{"formula": "Mg₃O₄Zn", "sg": "Cmmm, No. 65", "xc": "DFT (r2SCAN)", "remark": "doubtful: it includes the strain energy of another functional's geometry", "energy relative to the R-3m structure [meV/atom]": -2.17}
{"formula": "Cd₂SeTe", "sg": "P4̄m2, No. 115", "xc": "MACE-MPA-0 (machine-learned potential)", "energy relative to the R-3m structure [meV/atom]": -163.8}
{"formula": "FeCl2", "sg": "Fm-3m", "xc": "LDA (VWN)", "remark": "not the ground state; doubtful: it includes the strain energy of another functional's geometry", "energy relative to the R-3m structure [meV/atom]": 404.7}
{"formula": "FeNi₃", "sg": "Fm3̄m, No. 225", "xc": "PET-OMat-S (machine-learned potential)", "energy relative to the R-3m structure [meV/atom]": 48.61}
{"formula": "wurtzite GeSi", "sg": "P6₃mc, No. 186", "xc": "GFN1-xTB (tight binding)", "energy relative to the R-3m structure [meV/atom]": 17.01}
{"formula": "2H-WS2", "sg": "P63/mmc", "xc": "GFN1-xTB (tight binding)", "remark": "doubtful: it relaxed to a cell whose proportions differ from the given one's by over 8%", "energy relative to the R-3m structure [meV/atom]": -265.3}